First-principles data

With HSE06+D3, we obtain for CuAl2AsSe2 (I-4m2) a V/N of 21.4 Å3/atom. Calculations on Ni<sub>5</sub>IrGa<sub>2</sub> (Pbam, No. 55) with r²SCAN yield a V/N of 11.7 Å3/atom.